Computed values

V2GaC (P6_3/mmc); HSE06; DOS near E$_F$ (about ±0.2 eV): 0.415 states/eV per atom